With HSE, we obtain for Sr₂CdPAs (Cmc2₁) a volume of 28.1 Å³/atom.